Crystal & Case & Method & Remark & Result \\
\hline
decomposition of surface-bound CH$_{3}$CH to surface-bound CH$_{3}$ and CH on aluminum-terminated Al$_{3}$Ti(110) & - & harmonic transition-state theory on rev-vdW-DF2 & this method missed its lab check on barriers & log10 of the forward rate constant in s⁻¹ (200 °C) -0.7; log10 of the forward rate constant in s⁻¹ (300 °C) 1.7; log10 of the forward rate constant in s⁻¹ (400 °C) 3.4; log10 of the backward rate constant in s⁻¹ (300 °C, per site at unit coverages) 1.3 \\
reaction Ru(C2H5)Cp(CO)2* → Ru(cyclo[CCHCHCHCH])(C2H5)(CO)2* + H* on Ru(0001) precovered with 7.5 H per nm² & lateral cell area: 1.59 nm² & harmonic transition-state theory on r2SCAN+rVV10//rev-vdW-DF2 & the same calculation in rev-vdW-DF2 missed its lab check on clean surfaces' barriers; may be too fast, as any rise to the separated fragments isn't counted & log10 of the forward rate constant in s⁻¹ (200 °C) 12.7; log10 of the forward rate constant in s⁻¹ (300 °C) 12.8; log10 of the forward rate constant in s⁻¹ (400 °C) 12.8; log10 of the reaction probability per collision from the gas (300 °C, if the layer doesn't block it) 0.0 \\
H$_{2}$O_ads + Br_ads → HBr_ads + OH_ads on the Si termination of hexagonal MoSi$_{2}$(10$\bar{1}$1) & - & harmonic transition-state theory on r2SCAN+rVV10//rev-vdW-DF2 & the same calculation in rev-vdW-DF2 missed its lab check on barriers; the surface itself rearranges & log10 of the forward rate constant in s⁻¹ (200 °C, per site at unit coverages) 7.1; log10 of the forward rate constant in s⁻¹ (300 °C, per site at unit coverages) 8.0; log10 of the forward rate constant in s⁻¹ (400 °C, per site at unit coverages) 8.6 \\
direct dissociation of CO* to adsorbed C and adsorbed O over Co(0001) & - & harmonic transition-state theory on r2SCAN+rVV10//rev-vdW-DF2 & the same calculation in rev-vdW-DF2 missed its lab check on barriers & log10 of the forward rate constant in s⁻¹ (200 °C) -13.0; log10 of the forward rate constant in s⁻¹ (300 °C) -8.7; log10 of the forward rate constant in s⁻¹ (400 °C) -5.6; log10 of the backward rate constant in s⁻¹ (300 °C, per site at unit coverages) -0.6; log10 of the reaction probability per collision from the gas (300 °C) -9.8 \\
dissociation of adsorbed CH$_{3}$CH$_{2}$CH$_{2}$CH into adsorbed CH$_{3}$CH$_{2}$CH$_{2}$C and H on Ir(211) & - & harmonic transition-state theory on rev-vdW-DF2 & this method missed its lab check on barriers & log10 of the forward rate constant in s⁻¹ (200 °C) 10.7; log10 of the forward rate constant in s⁻¹ (300 °C) 11.2; log10 of the forward rate constant in s⁻¹ (400 °C) 11.5; log10 of the backward rate constant in s⁻¹ (300 °C, per site at unit coverages) 5.7 \\
reaction MoO(acac)2* → MoO(acac)* + acac* on Mo(110) & acac: acetylacetonate & harmonic transition-state theory on optB88-vdW//rev-vdW-DF2 & the same calculation in rev-vdW-DF2 missed its lab check on barriers; the barrier may be far too high, as the path may not begin at the reactant's lowest pose & log10 of the forward rate constant in s⁻¹ (200 °C) 9.2; log10 of the forward rate constant in s⁻¹ (300 °C) 10.0; log10 of the forward rate constant in s⁻¹ (400 °C) 10.6; log10 of the backward rate constant in s⁻¹ (300 °C, per site at unit coverages) 1.7 \\
reaction TiCpCl3* + Si* → TiCpCl2* + SiCl* on Si-terminated C54-TiSi2(111) & - & harmonic transition-state theory on RPBE//rev-vdW-DF2 & the surface itself rearranges; the barrier may be too low, as DFT didn't follow the whole path; DFT didn't follow the whole path; the saddle is mainly another motion than the bond's breaking & log10 of the forward rate constant in s⁻¹ (200 °C, per site at unit coverages) -1.5; log10 of the forward rate constant in s⁻¹ (300 °C, per site at unit coverages) 0.7; log10 of the forward rate constant in s⁻¹ (400 °C, per site at unit coverages) 2.3; log10 of the backward rate constant in s⁻¹ (300 °C, per site at unit coverages) 2.5 \\
splitting of an adsorbed H$_{2}$ molecule into 2 H adatoms on Cu(111) & - & harmonic transition-state theory on rev-vdW-DF2 & this method missed its lab check on barriers & log10 of the forward rate constant in s⁻¹ (200 °C) 4.8; log10 of the forward rate constant in s⁻¹ (300 °C) 5.6; log10 of the forward rate constant in s⁻¹ (400 °C) 6.2; log10 of the backward rate constant in s⁻¹ (300 °C, per site at unit coverages) 6.2; log10 of the reaction probability per collision from the gas (300 °C) -5.5 \\
reaction Rh(Cp)* + O* → Rh* + cyclo[CH(O)CHCHCHCH]* on Rh(111) & - & harmonic transition-state theory on r2SCAN+rVV10//rev-vdW-DF2 & the same calculation in rev-vdW-DF2 missed its lab check on barriers; the saddle is only one stage's, and another may be higher; DFT didn't follow the whole path; the slab's lower magnetic state isn't used & log10 of the forward rate constant in s⁻¹ (200 °C, per site at unit coverages) -11.6; log10 of the forward rate constant in s⁻¹ (300 °C, per site at unit coverages) -7.5; log10 of the forward rate constant in s⁻¹ (400 °C, per site at unit coverages) -4.6; log10 of the backward rate constant in s⁻¹ (300 °C, per site at unit coverages) 3.5 \\
surface reaction cyclo[C(CHCH$_{2}$)CCCHCH]* → cyclo[C(CHCH)CCCHCH]* + H* over the Si-terminated (111) plane of NiSi$_{2}$ & - & harmonic transition-state theory on optB88-vdW//rev-vdW-DF2 & the same calculation in rev-vdW-DF2 missed its lab check on barriers & log10 of the forward rate constant in s⁻¹ (200 °C) 2.4; log10 of the forward rate constant in s⁻¹ (300 °C) 4.4; log10 of the forward rate constant in s⁻¹ (400 °C) 5.8; log10 of the backward rate constant in s⁻¹ (300 °C, per site at unit coverages) 4.2 \\
bond scission in MoO(NH)(OH)* to give MoO(NH)* and OH* on a β-Mo$_{2}$N(001) slab terminated by Mo and N atoms & - & harmonic transition-state theory on r2SCAN+rVV10//rev-vdW-DF2 & the same calculation in rev-vdW-DF2 missed its lab check on barriers; the program warned about an electronic state & log10 of the forward rate constant in s⁻¹ (200 °C) 7.5; log10 of the forward rate constant in s⁻¹ (300 °C) 8.5; log10 of the forward rate constant in s⁻¹ (400 °C) 9.1; log10 of the backward rate constant in s⁻¹ (300 °C, per site at unit coverages) 8.0 \\
formation of dmap* and SiI$_{3}$* from SiI$_{3}$OCH(CH$_{2}$N(CH$_{3}$)$_{2}$)(CH$_{3}$)* on the NiSi(111) surface terminated by Ni and Si & dmap: 1-dimethylamino-2-propoxide & harmonic transition-state theory on r2SCAN+rVV10//rev-vdW-DF2 & the same calculation in rev-vdW-DF2 missed its lab check on barriers; a lower path, on which other bonds change too, may exist; it probably has a faster way to split; only an estimate, as no saddle converged & log10 of the forward rate constant in s⁻¹ (200 °C) -0.2; log10 of the forward rate constant in s⁻¹ (300 °C) 2.0; log10 of the forward rate constant in s⁻¹ (400 °C) 3.5; log10 of the backward rate constant in s⁻¹ (300 °C, per site at unit coverages) -9.4; log10 of the reaction probability per collision from the gas (300 °C) -1.3 \\